First-principles data

crystal & system & theory & EC − ED of the dopant (HSE06) [eV] & acceptor transition level of the defect above the valence band maximum (HSE06) [eV] & HSE06-calculated depth ΔE of the deepest defect level from the closer of Ec and Ev [eV] \\
\hline
scheelite HfGeO₄ & antimony atom occupying a germanium lattice site (Sb(Ge)) & the study of a defect in HSE06 (on r2SCAN's structures) & 1.97 & 4.25 & 1.97 \\
calcite-type GaBO₃ & fluorine atom occupying an oxygen lattice site (F(O)) & the study of a defect in HSE06 (on r2SCAN's structures) & 0.31 & 5.95 & 0.31 \\